Simulation summary

According to r²SCAN, wurtzite AlN with In on 4.17% of the cation sites and Gd on 4.17% of the cation sites (stress-free, one quasi-random Al44In2Gd2N48 cell, lowest unconstrained path found for polarization reversal in 48 formula units) (remark: not checked against measurements) has a ferroelectric switching barrier of 79.2 meV per formula unit.

At the PBEsol level, HfO2 (Pca2₁) doped with Sn at 6.25% of the cation sublattice ((001) film, equibiaxial strain -2%, one SQS realization (Hf30Sn2O64), lowest unconstrained path found for polarization switching in 32 f.u.) (remark: not checked against measurements; the path passes a structure below both polar states) shows a ferroelectric switching barrier of 31.2 meV per formula unit.

At the HSE06 on r2SCAN+rVV10 geometries level, the polar Pca2₁ phase of ZrO2 with 6.25 cat.% Lu and compensating vacancies on 1.56% of O sites (film orientation (001), biaxial strain 0%, one Zr30Lu2O63 SQS, switching path: uniform, polar ↔ spacer layer swap) (remark: not checked against measurements) shows a ferroelectric switching barrier of 33.8 meV per formula unit.

At the r²SCAN level, (Li, Hf)-codoped w-GaN with Li on 4.17% and Hf on 8.33% of cation sites (cell relaxed to zero stress, single Ga42Hf4Li2N48 SQS, lowest-energy polarization inversion path found with no imposed uniformity, 48 f.u.) (remark: not checked against measurements) shows a ferroelectric switching barrier of 90.2 meV per formula unit.

According to r²SCAN, polar orthorhombic (Pca21) Hf0.5Zr0.5O2 with Lu on 6.25% of the cation sites and compensating vacancies on 1.56% of the O sites ((111) film at +2% biaxial strain, one quasi-random Hf15Zr15Lu2O63 cell, uniform polarization reversal with oxygen crossing the cation planes, through Pbcm) (remark: not checked against measurements) has a ferroelectric switching barrier of 173.8 meV per formula unit, an energy of the polarization-reversed state with respect to the starting state, for a fixed dopant arrangement of -3.4 meV per formula unit and a half of the polarisation reversal 2P_s along the c-axis of 71.2 μC cm⁻².

According to LDA, N-doped Pca2₁ Hf0.5Zr0.5O2 with N substituting on 3.12% of the anion sublattice and compensating O vacancies on 1.56% of O sites (film orientation (111), biaxial strain -2%, one Hf16Zr16O61N2 SQS, switching path: uniform, polar ↔ spacer layer swap) (remark: not checked against measurements) has a ferroelectric switching barrier of 60.3 meV per formula unit, an energy of the polarization-reversed state with respect to the starting state, for a fixed dopant arrangement of 42.6 meV per formula unit and a half of the polarisation reversal 2P_s along the c-axis of 57.1 μC cm⁻².

According to PBEsol, (Mg, Zr)-codoped w-AlN with Mg on 8.33% and Zr on 8.33% of cation sites ((0001) film, equibiaxial strain -2%, one SQS realization (Al40Mg4Zr4N48), lowest unconstrained path found for polarization switching in 48 f.u.) (remark: not checked against measurements) has a ferroelectric switching barrier of 88.5 meV per formula unit.

At the PBEsol level, cation–anion codoped Pca2₁ Hf0.5Zr0.5O2 (Al on 6.25% of cation sites, F on 3.12% of anion sites) (zero stress, single Hf15Zr15Al2O62F2 SQS, homogeneous polarization switching via the tetragonal phase) (remark: not checked against measurements; the tetragonal structure is distorted) shows a ferroelectric switching barrier of 56.5 meV per formula unit, an energy of the polarization-reversed state with respect to the starting state, for a fixed dopant arrangement of 21.4 meV per formula unit and a half of the polarisation reversal 2P_s along the c-axis of 48.4 μC cm⁻².

At the r²SCAN level, w-AlN with 6.25% O on the anion sublattice and 2.08% compensating vacancies on the cation sublattice ((0001) film at +2% biaxial strain, Al47N45O3 cell, uniform polarization reversal through the layered hexagonal structure) (remark: not checked against measurements) shows a ferroelectric switching barrier of 267.9 meV per formula unit and an energy of the polarization-reversed state with respect to the starting state, for a fixed dopant arrangement of 0.0 meV per formula unit.

According to PBEsol, wurtzite ZnO with 33.3% Mn on the cation sublattice (cell relaxed to zero stress, single Zn32Mn16O48 SQS, all units switched together via the layered hexagonal phase) (remark: not checked against measurements; an electronic state is unsure; a structure has almost no gap, so the k-mesh may be too coarse) has a ferroelectric switching barrier of 91.2 meV per formula unit and an energy of the polarization-reversed state with respect to the starting state, for a fixed dopant arrangement of 0.1 meV per formula unit.

At the HSE06 on r2SCAN+rVV10 geometries level, the polar Pca2₁ phase of HfO2 with 6.25 cat.% Ca and compensating vacancies on 3.12% of O sites ((001)-oriented film at -2% epitaxial strain, biaxial, one Hf30Ca2O62 special quasirandom structure, uniform switching through the Pbcm phase, oxygen ions passing through the cation planes) (remark: not checked against measurements) shows a ferroelectric switching barrier of 151.1 meV per formula unit.

According to PBEsol, Hf0.25Zr0.75O2 (Pca2₁) doped with Si at 3.12% of the cation sublattice (zero external stress, single Zr24Hf7SiO64 SQS cell, concerted ferroelectric switching by O migration across the cation layers via Pbcm) (remark: not checked against measurements) has a ferroelectric switching barrier of 155.0 meV per formula unit, an energy of the polarization-reversed state with respect to the starting state, for a fixed dopant arrangement of -0.4 meV per formula unit and a half of the polarisation reversal 2P_s along the c-axis of 72.2 μC cm⁻².